Task: estimate the transition-state theory on r2SCAN+rVV10 result for the reaction [C4H10O3P]H* + HfCp(NMe2)3 → [C4H10O3P]Hf(C5H5)(NMe2)2* + HNMe2 (HfCp(NMe2)3 = (cyclopentadienyl)tris(dimethylamido)hafnium) at a full inhibitor layer of butylphosphonic acid (bound by BuPO3H2 → PC4H10O3* + ½ H2; 5.7 per nm²) on clean (0001) surface of ruthenium (supercell area 1.57 nm², p_gas = 10 Pa) (remark: not checked against measurements; from a constrained structure, not a true saddle; its electronic state is in doubt; the final products' energy is unknown; the reference layer relaxed to a lower form; with estimated vibrations).
Answer: base-10 logarithm of the per-site net rate in s⁻¹ at 150 °C, assuming no competing reactions -71.7, base-10 logarithm of the per-site net rate in s⁻¹ at 250 °C, assuming no competing reactions -59.3 and base-10 logarithm of the per-site net rate in s⁻¹ at 350 °C, assuming no competing reactions -50.9

Task: estimate the HSE06 on r2SCAN+rVV10 geometries result for the polar Pca2₁ phase of ZrO2 with 3.12 cat.% Ca and compensating vacancies on 1.56% of O sites (ε_xx = ε_yy = +2% referred to the polar phase's (111) plane, this phase's own lowest-energy orientation, one SQS realization, Zr31CaO63) (remark: not checked against measurements).
Answer: energy relative to the polar orthorhombic Pca2_1 film 0.0 meV per formula unit

Task: estimate the CCSD(T)//ωB97X-D3(BJ) result for the gas-phase ion-pair formation e⁻ + NHBr2 → NHBr⁺ + Br⁻ + e⁻ (remark: not checked against measurements; a ground state's spin is unsure).
Answer: thermodynamic threshold energy at 0 K 8.57 eV

Q: What does r2SCAN give for an O atom (bonded to 2 In and 1 Ga; 3.10 Å from the defect) at an O vacancy holding two H (charge +2; as one H on metal and a hydroxyl; the missing O was bonded to 1 In, 1 Ga and 2 Zn; nearest metals Ga at 1.8 Å, Zn at 2.1 Å, In at 2.5 Å, Zn at 2.9 Å and Zn at 3.5 Å) in In-Ga-Zn oxide (amorphous, 4:2:3 metal atomic ratio) (remark: not checked against measurements; a learned potential made the glass; without the cell's charged background, about 0.2 eV higher per unit of positive charge; with the core hole its sign may differ)?
A: The O 1s BE shift (initial state only) vs. mean O BE of the defect-free film is 0.15 eV and the ΔE_B(O 1s, initial state) with respect to the same site in the defect-free cell is 0.16 eV.

Q: What does rev-vdW-DF2//r2SCAN+rVV10 give for dicobalt hexacarbonyl tert-butylacetylene adsorbed on a-SiO2 (4.1 OH/nm²) (slab cell with a surface area of 1.45 nm²) (remark: not checked against measurements; one patch of a glass that a learned potential made; the slab has a lower form)?
A: The adsorption energy for molecular (undissociated) adsorption, negative if favourable is -0.89 eV.

Q: What does CCSD(T)//ωB97X-D3(BJ) give for the gas-phase ligand-exchange reaction BBr3 + SiH2Cl2 → BBr2Cl + SiH2BrCl (remark: not checked against measurements)?
A: The Δ_rH(298 K) is -3.7 kJ/mol.

Q: What does RPBE at r2SCAN's lattice give for a defect pair of Sn on the Hf site and Si on the Hf site (Sn_Hf–Si_Hf) in monoclinic HfO2 (P21/c) (charge -2, C1 symmetry, local vibrational mode: the 2nd highest of 3) (remark: its lab check passed, but had no case like this; the structure may be metastable in r2SCAN)?
A: The harmonic vibrational wavenumber is 861 cm-1.

Q: What does rev-vdW-DF2 give for the surface reaction cyclo[CH(CH2CH3)CH2CH2CH2CH2]* → cyclo[C(CH2CH3)CH2CH2CH2CH2]* + H* over the Si-terminated (111) plane of CoSi2 (remark: not checked against measurements)?
A: The reaction energy at infinite separation of the adsorbed species is 0.04 eV.

Q: What does r2SCAN+rVV10 give for a short-circuited RuAl/BaTiO3/RuAl (001) heterostructure with Ru-terminated RuAl and with BaTiO3 in the tetragonal P4mm phase (17 cation planes thick, ending in TiO2, CsCl-type RuAl strained to fit the film, abrupt single-domain model, at the interface that the polarization points away from) (remark: not checked against measurements; the electrode is strained by up to 5.9%)?
A: The interfacial O–Ru contact density (O in the film, Ru in the electrode) is 12.7 per nm², the shortest O(film)–Ru(electrode) distance is 2.04 Å, the ⟨d⟩ of O(film)–Ru(electrode) contacts is 2.04 Å, the interfacial Ti–Ru contact density (Ti in the film, Ru in the electrode) is 25.4 per nm², the shortest Ti(film)–Ru(electrode) distance is 2.89 Å and the ⟨d⟩ of Ti(film)–Ru(electrode) contacts is 2.89 Å.

Task: estimate the PBEsol result for diffusion of interstitial Zr in Ge (path: the lowest for long-range travel, charge +2).
Answer: activation barrier for hopping 1.59 eV

Q: What does transition-state theory on HSE06-D3(BJ)//r2SCAN+rVV10 give for the reaction Cl* + H* → HCl(g) (recombinative desorption) at neighbouring atoms of two dimers in one row (Si-Cl and Si-H) on otherwise clean silicon (001)-2×1 surface with one antimony atom just beneath the site (lateral cell area of 2.36 nm²) (remark: r2SCAN+rVV10 missed its lab check on barriers; its electronic state is in doubt; the products lie above the transition state; the saddle may be that of another motion)?
A: The log k (base 10, s⁻¹), 400 °C is -4.7, the log k (base 10, s⁻¹), 600 °C is -0.5, the log k (base 10, s⁻¹), 800 °C is 2.1 and the log k (base 10, s⁻¹), 1000 °C is 4.0.

Task: estimate the HISS result for a regular O atom near the interface of amorphous Al2O3 on bixbyite In2O3(001) (1.9 Å into the amorphous Al2O3 from interface 1, total charge +1, reaction: O-H → H on another O, sought towards the channel's middle) (remark: one path at one site in one model; the reactants have a lower arrangement; the products have a lower arrangement; not checked against measurements).
Answer: energy of reaction (final minus initial state) -0.31 eV